Simulation summary

Within MACE-MPA-0 (machine-learned potential), RbMoSeO6 (P312) is found to have a V/N of 17 A^3/atom.
Within PBEsol, rhombohedral BeZn3S3Se (R3m, #160) is found to have a harmonic average of the effective mass of holes over crystal directions of 0.388 m₀, a Hill-averaged shear modulus GH of 35.77 GPa, an aggregate Young's modulus Y (VRH) of 93.02 GPa, an elastic constant C11 of 125.7 GPa and an elastic constant C12 of 55.28 GPa.